We ran HSE06 on Tc substituting for Si in β-Si3N4 (q = 0, S = 1/2, approximate Cs symmetry) and found that its net unpaired spin on all nitrogen atoms combined is 0.23 electrons, its net unpaired spin on all silicon atoms combined is 0.03 electrons and its net unpaired spin on all technetium atoms combined is 0.74 electrons.

When a defect pair of N substituting for O and Na substituting for Zn in wurtzite ZnO (P63mc, #186) (charge state -1, total spin 1/2, approximate point group C3v) is calculated with PBEsol on HSE06 geometries, the net unpaired spin on all nitrogen atoms combined is 0.76 electrons, the net unpaired spin on all sodium atoms combined is 0.03 electrons, the net unpaired spin on all oxygen atoms combined is 0.14 electrons and the net unpaired spin on all zinc atoms combined is 0.08 electrons.